Calculations on Cu$_2$AlGaO$_4$ (copper aluminum gallium oxide) (P$\bar{3}$m1) (-2.4% biaxial (10$\bar{1}$0) strain at constant perpendicular cell length) with DFT-PBE yield an energy difference ΔE with respect to the unstrained lattice of 19.78 meV atom⁻¹ and a ⟨σ$_∥$⟩ (tension positive) of -12.50 GPa. With optB88-vdW, we obtain for K3NaS2O8 (P-3m1) (+1.2% biaxial strain in the (10-10) plane) an energy difference ΔE with respect to the unstrained lattice of 1.166 meV atom⁻¹ and a ⟨σ$_∥$⟩ (tension positive) of 1.031 GPa. Calculations on ordered Ga$_{0.5}$Al$_{0.5}$As (Cm) (-1.5% axial strain in the [100] direction) with DFT-PBEsol yield an energy difference ΔE with respect to the unstrained lattice of 2.034 meV atom⁻¹ and a σ (uniaxial, tension positive) of -1.872 GPa. Calculations on NiCu$_3$ intermetallic (R$\bar{3}$m) ((0001) in-plane biaxial strain of -1%) with CHGNet 0.3.0 (machine-learned potential) yield an energy difference ΔE with respect to the unstrained lattice of 1.952 meV atom⁻¹ and a ⟨σ$_∥$⟩ (tension positive) of -2.711 GPa.